First-principles data

When N trapped at a vacancy of Cu in Al2Cu (I4/mcm, no. 140) (N coordinated by 4 Al) is calculated with RPBE on rescaled r2SCAN geometries (remark: not checked against measurements), the binding energy Eb between the vacancy and the N interstitial (zero-point vibrations omitted, positive if binding is favourable) is 0.20 eV and the trapping energy of interstitial nitrogen at the vacancy (positive if trapping is favourable, including r2SCAN zero-point energy) is 0.20 eV.

We ran PBEsol on rescaled r2SCAN geometries on N trapped at a vacancy in Pd (Fm-3m, no. 225) (N coordinated by 5 Pd) (remark: not checked against measurements; run without spin, though r2SCAN would give the crystal moments) and found that its binding energy Eb between the vacancy and the N interstitial (zero-point vibrations omitted, positive if binding is favourable) is 0.39 eV and its trapping energy of interstitial nitrogen at the vacancy (positive if trapping is favourable, including r2SCAN zero-point energy) is 0.37 eV.

We ran r2SCAN+rVV10 on rescaled r2SCAN geometries on N trapped at a vacancy of Ti in TiSi2 (Fddd, no. 70) (N coordinated by 2 Si) (remark: not checked against measurements) and found that its binding energy Eb between the vacancy and the N interstitial (zero-point vibrations omitted, positive if binding is favourable) is 0.70 eV and its trapping energy of interstitial nitrogen at the vacancy (positive if trapping is favourable, including r2SCAN zero-point energy) is 0.71 eV.

We ran r2SCAN on N trapped at a vacancy of Ni in Ni3Si (Pm-3m, no. 221) (N coordinated by 5 Ni) (remark: not checked against measurements) and found that its binding energy Eb between the vacancy and the N interstitial (zero-point vibrations omitted, positive if binding is favourable) is 0.88 eV and its E_bind(N_i–vacancy) incl. ZPE (attraction positive) is 0.89 eV.

We ran r2SCAN on N trapped at a vacancy of Al in AlIr (Pm-3m, no. 221) (N adjacent to 3 Al and 2 Ir) (remark: not checked against measurements; the real crystal is probably full of vacancies, unlike this ideal one) and found that its binding energy Eb between the vacancy and the N interstitial (zero-point vibrations omitted, positive if binding is favourable) is 0.18 eV and its E_bind(N_i–vacancy) incl. ZPE (attraction positive) is 0.16 eV.

When N trapped at a vacancy in Ni (Fm-3m, no. 225) (FM, N coordinated by 5 Ni) is calculated with RPBE (remark: not checked against measurements), the binding energy Eb between the vacancy and the N interstitial (zero-point vibrations omitted, positive if binding is favourable) is 0.39 eV and the E_bind(N_i–vacancy) incl. ZPE (attraction positive) is 0.39 eV.

We ran r2SCAN+rVV10 on rescaled r2SCAN geometries on N trapped at a vacancy of Si in IrSi (Pnma, no. 62) (N with 4 Ir in its coordination shell, host Ir pushed out of the lattice sites) (remark: not checked against measurements) and found that its binding energy Eb between the vacancy and the N interstitial (zero-point vibrations omitted, positive if binding is favourable) is 1.11 eV and its trapping energy of interstitial nitrogen at the vacancy (positive if trapping is favourable, including r2SCAN zero-point energy) is 1.13 eV.